DFT results

| Crystal | Symmetry | System | Method | Result |
|---|---|---|---|---|
| SnGe | I4̄m2, tetragonal | under 6 GPa | GGA-PBEsol | lattice constant a 5.317 Å; lattice constant c 2.955 Å; density 7.607 g/cm³; mean distance to the nearest neighbour 2.759 Å; shortest distance from Sn to its first shell of neighbours 2.759 Å; longest distance from Sn to its first shell of neighbours 2.955 Å |
| InGa₂Al₂N₅ | R3m, rhombohedral | - | rSCAN | hole mass (harmonic mean over directions) 0.677 m_e |